DFT results

When Ga on the As site (Ga(As)) in zinc-blende GaAs (q = -2) is calculated with r²SCAN (remark: such values missed their lab check, which had only other elements; one k-point can split like atoms by about 0.3 eV), the initial-state Ga 2p binding-energy shift from the perfect crystal (one atom 0.0 Å from the defect's centre) is -2.60 eV and the initial-state Ga 2p binding-energy shift from the perfect crystal (mean over 4 atoms 2.4 Å from the defect's centre) is -1.22 eV.

When a vacancy–Ge defect pair (v(Ga)–Ge(Ga)) in beta-Ga2O3 [C2/m] (-2 charge state, on the gallium site with 4 oxygen neighbors between 1.84 and 1.87 Å) is calculated with r²SCAN (remark: such values missed their lab check, which had only other elements), the initial-state Ga 2p binding-energy shift from the perfect crystal (mean over 3 atoms 2.8 Å from the defect's centre) is -0.62 eV, the initial-state Ga 2p binding-energy shift from the perfect crystal (one atom 2.9 Å from the defect's centre) is -0.62 eV, the initial-state Ga 2p binding-energy shift from the perfect crystal (mean over 3 atoms 3.4 Å from the defect's centre) is -0.56 eV and the initial-state Ga 2p binding-energy shift from the perfect crystal (mean over 2 atoms 5.0 Å from the defect's centre) is -0.88 eV.